Pd monomer at a close-packed step on Ir(100)
functional: transition-state theory on r²SCAN+rVV10
remark: this method missed its lab check on barriers
jump rate per path over the step edge to the lower terrace at 25 °C: 1.2e-07 s⁻¹
jump rate per path over the step edge to the lower terrace at 100 °C: 0.00097 s⁻¹
jump rate per path over the step edge to the lower terrace at 250 °C: 27 s⁻¹
jump rate per path over the step edge to the lower terrace at 400 °C: 7900 s⁻¹